We ran r²SCAN on the SrZnAlSi2(11-20) surface (space group #156) (film thickness 8.3 Å) (remark: doubtful: it includes the strain energy of another functional's geometry) and found that its specific surface energy is 0.9 J/m2.